Simulation summary

We ran r²SCAN on La<sub>8</sub>RhIr<sub>3</sub>Au<sub>4</sub> intermetallic [R-3m] and found that its bare Drude plasma energy is 3.31 eV, its lowest unscreened intraband plasma energy over electric-field directions is 3.15 eV, its lowest plasmon frequency is 11.12 eV, its −Re(ε)/Im(ε) at a wavelength of 633 nm is 0.45, its solar absorptance α<sub>s</sub> (opaque) is 45 % and its visible transmittance T<sub>vis</sub> at a film thickness of 10 nm is 36 %.
When SrCa<sub>3</sub>Zn<sub>2</sub> intermetallic [P4mm] is calculated with r²SCAN, the bare Drude plasma energy is 4.12 eV, the lowest unscreened intraband plasma energy over electric-field directions is 4.00 eV, the lowest plasmon frequency is 9.56 eV, the −Re(ε)/Im(ε) at a wavelength of 633 nm is 1.7, the solar absorptance α<sub>s</sub> (opaque) is 30 % and the visible transmittance T<sub>vis</sub> at a film thickness of 10 nm is 56 %.